Computed values

RPBE ΔSCF on r²SCAN+rVV10 geometries predicts that a surface W atom (bonded to H and 10 W, and to 2 C of the adsorbate; 0.1 Å above the adsorbate-free surface's top heavy atom) beside reacted EtI (split into C2H5 (on W) and I (on W)) on bare W(110) (coverage 0.88 per nm²) (remark: its lab check passed, but had no case like this; other products may be lower) has a W 4f7/2 core-level binding energy relative to E$_F$ (calibrated against one experimental peak) of 31.40 eV and a W 4f7/2 chemical shift referenced to the substrate's own W 4f7/2 line of 0.01 eV.

transition-state theory on optB88-vdW//r²SCAN+rVV10 gives the reaction Ru(EtCp)2 → C14H17Ru* + H* (by C-H scission; Ru(EtCp)2 = bis(ethylcyclopentadienyl)ruthenium) on bare WC(0001), ending in W (A = 0.88 nm², P = 10 Pa) (remark: r2SCAN+rVV10 missed its lab check on sticking probabilities; crowded by its periodic images; the adsorbed molecule has a nearly broken bond) a log10 of the net turnover frequency in s⁻¹ at 150 °C, neglecting competing reactions of 4.2, a log10 of the net turnover frequency in s⁻¹ at 250 °C, neglecting competing reactions of 4.1, a log10 of the net turnover frequency in s⁻¹ at 350 °C, neglecting competing reactions of 4.1 and a log10 of the net turnover frequency in s⁻¹ at 450 °C, neglecting competing reactions of 4.1.

transition-state theory on HSE06-D3(BJ)//r²SCAN+rVV10 gives the reaction O-H* + SiMe3(NEt2) → O-SiMe3* + HNEt2 (SiMe3(NEt2) = (diethylamino)trimethylsilane) on a-SiO$_2$ (4.1 OH/nm²) (A = 1.45 nm², P = 10 Pa) (remark: r2SCAN+rVV10 missed its lab check on sticking probabilities; one patch of a glass that a learned potential made; the adsorbed and transition states count from slightly different forms of the surface; the reference surface relaxed to a lower form; the slab has a lower form) a log10 of the net turnover frequency in s⁻¹ at 150 °C, neglecting competing reactions of 3.2, a log10 of the net turnover frequency in s⁻¹ at 250 °C, neglecting competing reactions of 2.0, a log10 of the net turnover frequency in s⁻¹ at 350 °C, neglecting competing reactions of 1.2 and a log10 of the net turnover frequency in s⁻¹ at 450 °C, neglecting competing reactions of 0.6.

optB88-vdW//rev-vdW-DF2 gives an adlayer of atomic Al on Al-terminated Al3Ta(110) (1.4 nm² cell) (remark: not checked against measurements; lies above a mixture of thinner and denser layers in rev-vdW-DF2) an average formation energy per adsorbate at a coverage of 2.2 nm⁻², relative to bulk Al of 0.18 eV, an average formation energy per adsorbate at a coverage of 4.3 nm⁻², relative to bulk Al of 0.12 eV, an average formation energy per adsorbate at a coverage of 6.5 nm⁻², relative to bulk Al of 0.10 eV, an average formation energy per adsorbate at a coverage of 8.6 nm⁻², relative to bulk Al of 0.06 eV, an average formation energy per adsorbate at a coverage of 10.8 nm⁻², relative to bulk Al of 0.06 eV and an average formation energy per adsorbate at a coverage of 12.9 nm⁻², relative to bulk Al of 0.04 eV.